interstitial H at the (101) twin boundary in monoclinic HfO2, charge +1, GB area of 0.82 nm² per solute atom / DD-PBE0 (remark: not checked against measurements; no finite-size charge correction) / minimum segregation energy over all sites, referenced to an interstitial site in bulk HfO2 (negative = attractive) -0.17 eV